r²SCAN gives Pd<sub>2</sub>NiSb<sub>6</sub> (P-31m) an interband ε<sub>2</sub> at 3 eV of 16 and an interband ε<sub>2</sub> at 5 eV of 4.9. r²SCAN gives MoSc<sub>6</sub>As<sub>2</sub> (P-62m) an interband ε<sub>2</sub> at 3 eV of 13 and an interband ε<sub>2</sub> at 5 eV of 8.9. r²SCAN predicts that AlZn<sub>3</sub>Pt<sub>2</sub>Li<sub>2</sub> (P-4m2) has an interband ε<sub>2</sub> at 0.5 eV of 73, an interband ε<sub>2</sub> at 0.75 eV of 36, an interband ε<sub>2</sub> at 1 eV of 21, an interband ε<sub>2</sub> at 1.25 eV of 15, an interband ε<sub>2</sub> at 1.5 eV of 10 and an interband ε<sub>2</sub> at 2 eV of 4.4. r²SCAN gives Al<sub>2</sub>Zn<sub>4</sub>Ag<sub>3</sub> (C2/m) an interband ε<sub>2</sub> at 3 eV of 11 and an interband ε<sub>2</sub> at 5 eV of 2.6. r²SCAN gives Al<sub>3</sub>FeSc<sub>2</sub> (R-3m) an interband ε<sub>2</sub> at 3 eV of 12 and an interband ε<sub>2</sub> at 5 eV of 11. r²SCAN predicts that AlGa<sub>4</sub>Cu<sub>3</sub>Y<sub>2</sub> (P-4m2) has an interband ε<sub>2</sub> at 3 eV of 12 and an interband ε<sub>2</sub> at 5 eV of 8.1. r²SCAN predicts that In<sub>4</sub>Mg<sub>2</sub>Sr (I4/mmm) has an interband ε<sub>2</sub> at 3 eV of 11 and an interband ε<sub>2</sub> at 5 eV of 2.3. r²SCAN predicts that SnFeMnNb (F-43m) has an interband ε<sub>2</sub> at 0.5 eV of 60, an interband ε<sub>2</sub> at 0.75 eV of 42, an interband ε<sub>2</sub> at 1 eV of 39, an interband ε<sub>2</sub> at 1.25 eV of 33, an interband ε<sub>2</sub> at 1.5 eV of 32 and an interband ε<sub>2</sub> at 2 eV of 18. r²SCAN gives Tc<sub>3</sub>Sc<sub>3</sub>Pa (R3m) an interband ε<sub>2</sub> at 0.5 eV of 51, an interband ε<sub>2</sub> at 0.75 eV of 21, an interband ε<sub>2</sub> at 1 eV of 22, an interband ε<sub>2</sub> at 1.25 eV of 24, an interband ε<sub>2</sub> at 1.5 eV of 29 and an interband ε<sub>2</sub> at 2 eV of 30. r²SCAN gives AuSrBaSi<sub>3</sub> (Fmmm) an interband ε<sub>2</sub> at 3 eV of 12 and an interband ε<sub>2</sub> at 5 eV of 7.4. r²SCAN gives AlGa<sub>2</sub>V (I-4m2) an interband ε<sub>2</sub> at 0.5 eV of 14, an interband ε<sub>2</sub> at 0.75 eV of 15, an interband ε<sub>2</sub> at 1 eV of 15, an interband ε<sub>2</sub> at 1.25 eV of 16, an interband ε<sub>2</sub> at 1.5 eV of 20 and an interband ε<sub>2</sub> at 2 eV of 22. r²SCAN gives Ti3In2Al (P4/mmm) an interband ε<sub>2</sub> at 3 eV of 12 and an interband ε<sub>2</sub> at 5 eV of 14. r²SCAN gives Pt<sub>2</sub>NiSc (P4/mmm) an interband ε<sub>2</sub> at 0.5 eV of 14, an interband ε<sub>2</sub> at 0.75 eV of 23, an interband ε<sub>2</sub> at 1 eV of 24, an interband ε<sub>2</sub> at 1.25 eV of 22, an interband ε<sub>2</sub> at 1.5 eV of 26 and an interband ε<sub>2</sub> at 2 eV of 33. r²SCAN gives Al<sub>16</sub>Pt<sub>9</sub>Ca<sub>2</sub> (Immm) an interband ε<sub>2</sub> at 3 eV of 11 and an interband ε<sub>2</sub> at 5 eV of 7.3. r²SCAN gives Pd4CuGaAs (P4/mmm) an interband ε<sub>2</sub> at 3 eV of 10 and an interband ε<sub>2</sub> at 5 eV of 6.5. r²SCAN gives AlCa<sub>2</sub>Li (Fm-3m) an interband ε<sub>2</sub> at 0.5 eV of 58, an interband ε<sub>2</sub> at 0.75 eV of 54, an interband ε<sub>2</sub> at 1 eV of 28, an interband ε<sub>2</sub> at 1.25 eV of 13, an interband ε<sub>2</sub> at 1.5 eV of 11 and an interband ε<sub>2</sub> at 2 eV of 9.2. r²SCAN predicts that Pb<sub>2</sub>Mg<sub>3</sub>Ra (C2/m) has an interband ε<sub>2</sub> at 3 eV of 17 and an interband ε<sub>2</sub> at 5 eV of 3.1. r²SCAN predicts that CaPd2Ga3 (P6/mmm) has an interband ε<sub>2</sub> at 0.5 eV of 90, an interband ε<sub>2</sub> at 0.75 eV of 64, an interband ε<sub>2</sub> at 1 eV of 52, an interband ε<sub>2</sub> at 1.25 eV of 29, an interband ε<sub>2</sub> at 1.5 eV of 23 and an interband ε<sub>2</sub> at 2 eV of 12. r²SCAN gives La2TiIr4Si3 (P-4m2) an interband ε<sub>2</sub> at 0.5 eV of 45, an interband ε<sub>2</sub> at 0.75 eV of 37, an interband ε<sub>2</sub> at 1 eV of 25, an interband ε<sub>2</sub> at 1.25 eV of 19, an interband ε<sub>2</sub> at 1.5 eV of 16 and an interband ε<sub>2</sub> at 2 eV of 15. r²SCAN predicts that AlPd<sub>2</sub>Sc (P6<sub>3</sub>/mmc) has an interband ε<sub>2</sub> at 0.5 eV of 92, an interband ε<sub>2</sub> at 0.75 eV of 33, an interband ε<sub>2</sub> at 1 eV of 19, an interband ε<sub>2</sub> at 1.25 eV of 17, an interband ε<sub>2</sub> at 1.5 eV of 11 and an interband ε<sub>2</sub> at 2 eV of 6.7. r²SCAN predicts that Sn<sub>2</sub>In<sub>3</sub>AgS<sub>8</sub> (R3m) has an interband ε<sub>2</sub> at 0.5 eV of 0.00, an interband ε<sub>2</sub> at 0.75 eV of 0.08, an interband ε<sub>2</sub> at 1 eV of 6.1, an interband ε<sub>2</sub> at 1.25 eV of 6.5, an interband ε<sub>2</sub> at 1.5 eV of 1.3 and an interband ε<sub>2</sub> at 2 eV of 2.6. r²SCAN predicts that V4Cr3Ni (Pmmm) has an interband ε<sub>2</sub> at 0.5 eV of 53, an interband ε<sub>2</sub> at 0.75 eV of 36, an interband ε<sub>2</sub> at 1 eV of 30, an interband ε<sub>2</sub> at 1.25 eV of 27, an interband ε<sub>2</sub> at 1.5 eV of 26 and an interband ε<sub>2</sub> at 2 eV of 24. r²SCAN predicts that Ga<sub>4</sub>Sc<sub>5</sub> (C2/m) has an interband ε<sub>2</sub> at 0.5 eV of 52, an interband ε<sub>2</sub> at 0.75 eV of 50, an interband ε<sub>2</sub> at 1 eV of 47, an interband ε<sub>2</sub> at 1.25 eV of 28, an interband ε<sub>2</sub> at 1.5 eV of 19 and an interband ε<sub>2</sub> at 2 eV of 12. r²SCAN predicts that RhRuHfGe (I-4m2) has an interband ε<sub>2</sub> at 0.5 eV of 4.2, an interband ε<sub>2</sub> at 0.75 eV of 3.5, an interband ε<sub>2</sub> at 1 eV of 5.4, an interband ε<sub>2</sub> at 1.25 eV of 11, an interband ε<sub>2</sub> at 1.5 eV of 13 and an interband ε<sub>2</sub> at 2 eV of 18. r²SCAN+U predicts that VNb<sub>3</sub>Ba<sub>4</sub>O<sub>12</sub> (Im-3m) has an interband ε<sub>2</sub> at 0.5 eV of 0.57, an interband ε<sub>2</sub> at 0.75 eV of 0.01, an interband ε<sub>2</sub> at 1 eV of 0.44, an interband ε<sub>2</sub> at 1.25 eV of 20, an interband ε<sub>2</sub> at 1.5 eV of 7.3 and an interband ε<sub>2</sub> at 2 eV of 1.9. r²SCAN gives Sn<sub>2</sub>Pt<sub>2</sub>CaBa (P-3m1) an interband ε<sub>2</sub> at 0.5 eV of 18, an interband ε<sub>2</sub> at 0.75 eV of 16, an interband ε<sub>2</sub> at 1 eV of 15, an interband ε<sub>2</sub> at 1.25 eV of 18, an interband ε<sub>2</sub> at 1.5 eV of 11 and an interband ε<sub>2</sub> at 2 eV of 8.0. r²SCAN gives PdRh<sub>6</sub>Mo (P4/mmm) an interband ε<sub>2</sub> at 3 eV of 22 and an interband ε<sub>2</sub> at 5 eV of 5.0. r²SCAN predicts that InCrSeF2 (P4/mmm) has an interband ε<sub>2</sub> at 3 eV of 2.9 and an interband ε<sub>2</sub> at 5 eV of 2.3. r²SCAN predicts that Sn<sub>4</sub>Au<sub>2</sub>Cu (C2/m) has an interband ε<sub>2</sub> at 0.5 eV of 77, an interband ε<sub>2</sub> at 0.75 eV of 73, an interband ε<sub>2</sub> at 1 eV of 61, an interband ε<sub>2</sub> at 1.25 eV of 49, an interband ε<sub>2</sub> at 1.5 eV of 39 and an interband ε<sub>2</sub> at 2 eV of 22. r²SCAN+rVV10 gives LaCaBa<sub>2</sub>Se<sub>4</sub> (P2/m) an interband ε<sub>2</sub> at 0.5 eV of 0.24, an interband ε<sub>2</sub> at 0.75 eV of 1.7, an interband ε<sub>2</sub> at 1 eV of 0.59, an interband ε<sub>2</sub> at 1.25 eV of 0.40, an interband ε<sub>2</sub> at 1.5 eV of 0.78 and an interband ε<sub>2</sub> at 2 eV of 0.43. r²SCAN gives Zn<sub>2</sub>PtLaSi (Imm2) an interband ε<sub>2</sub> at 3 eV of 10 and an interband ε<sub>2</sub> at 5 eV of 9.8. r²SCAN predicts that ZnIr<sub>5</sub>Nb<sub>4</sub> (P4/mmm) has an interband ε<sub>2</sub> at 0.5 eV of 68, an interband ε<sub>2</sub> at 0.75 eV of 36, an interband ε<sub>2</sub> at 1 eV of 16, an interband ε<sub>2</sub> at 1.25 eV of 11, an interband ε<sub>2</sub> at 1.5 eV of 11 and an interband ε<sub>2</sub> at 2 eV of 25.